Computed values

AlBP2 [P-6m2] by PBE+D3(BJ) => atomic volume 19.9 Å3/atom
RbEuBr3 [Cmcm] by PBE+U => enthalpy of formation -2.30 eV/atom